Simulation summary

Hg2ZnSeTe2 (space group P3m1) by vdW-DF => enthalpy of formation -0.30 eV per atom
ScTiFe2C (space group P4/mmm), on the lattice of ScMnFe2C by LDA => electronic DOS in a window of about ±0.2 eV centered on the Fermi energy 0.889 states/eV per atom, maximum local spin moment 0.000 μB
Cu₆Ge (space group R3̄m, No. 166) by mBEEF => electronic DOS in a window of about ±0.2 eV centered on the Fermi energy 0.277 states/eV per atom
CuNi₄Pt₃ (space group I4/mmm, No. 139), at a pressure of 5 GPa by PBEsol => volume change -2.047 %
Cu6BiSn (space group P-6m2) by HSE06 => theoretical band-gap energy 0.00 eV
MgSnPb₂Te₄ (space group R3̄m, No. 166) by SevenNet-0 (machine-learned potential) => G_VRH 20.55 GPa, Hill Young's modulus EH 52.63 GPa, C11 61.46 GPa, C12 21.69 GPa, C13 33.07 GPa, C33 62.95 GPa
Cr₃Ta₅ (space group P4/mmm, No. 123), in the Ta₅Mo₃ lattice by rVV10 => electronic DOS in a window of about ±0.2 eV centered on the Fermi energy 1.282 states/eV per atom
ordered In₀.₅Ga₀.₅P (space group P3m1, No. 156), +3% equibiaxial strain in (0001) by r2SCAN => V/N 24.0 Å³ per atom